Computed values

[HSE06] 4H-SiC, interstitial Ta (Ta_i), lowest-energy structure on the migration pathway (remark: a rival form or path lies close; the supercell may bias an open shell's anisotropy; not checked against measurements): lowest principal value of the elastic dipole (positive if it expands the crystal) (charge 0) = 23.4 eV, middle principal value of the elastic dipole (positive if it expands the crystal) (charge 0) = 27.9 eV, highest principal value of the elastic dipole (positive if it expands the crystal) (charge 0) = 30.2 eV